Within r2SCAN meta-GGA, a Zn atom (neighbours O at 1.90, 1.96 and 2.02 Å; nearest metal In at 3.03 Å; 1.89 Å from the defect) at an O vacancy (charge +1; the missing O was bonded to 2 In and 2 Zn; nearest metals Zn at 1.9 Å, In at 2.1 Å, In at 2.4 Å, Ga at 3.0 Å and Zn at 3.4 Å) in InGaZnO4 in the amorphous phase (remark: a learned potential made the glass; it may ionize in a larger cell; this form is never the stable one in HSE06) is found to have a net s spin on the atom (in its PAW sphere) of 0.044 electrons, a net p spin on the atom (in its PAW sphere) of 0.040 electrons and a net d spin on the atom (in its PAW sphere) of 0.007 electrons.